Q: What does DFT-r2SCAN give for a neutral Ag antisite on the Mo site (Ag_Mo) (8-fold site) in Mo3Ag (Cmmm, orthorhombic) (36-atom cell)?
A: The near-Fermi-level density of states (DOS, window half-width ≈ 0.4 eV) is 0.665 states/eV per atom.

Task: estimate the rev-vdW-DF2 result for an atomically thin sheet of As4S3Te3 (Cm, monoclinic) (1 layer).
Answer: m_h* (harmonic average over directions) 0.298 m0

Q: What does DFT (LDA) give for TaRhSi (Pnma)?
A: The near-Fermi-level density of states (DOS, window half-width ≈ 0.4 eV) is 0.353 states/eV per atom.

Task: estimate the HSE06+D3 result for an atomically thin sheet of LaBrI2 (Cmcm, orthorhombic) (1 layer).
Answer: calculated electronic band gap 3.6 eV

Task: estimate the DFT-PBEsol result for the (0001) surface of Au2ZnGa2 (P-3m1) (10.5 Å film).
Answer: surface formation energy 0.7 J m-2

Q: What does DFT-HSE06 give for a (010) film of NbPd2 (about 10 Å thick, with Pt for the outermost Pd)?
A: The near-Fermi-level density of states (DOS, window half-width ≈ 0.2 eV) is 0.595 states/eV per atom.

Task: estimate the SG4 result for Ge substituting for Sb in Cu4InSb (F-43m) (1 in 4).
Answer: calculated HOMO-LUMO energy gap ΔE_HL 0.000 eV

Q: What does r2SCAN+D3(BJ) give for the (11-20) surface of VB3 (R-3m) (7.3 Å film)?
A: The calculated electronic band gap is 0.0 eV.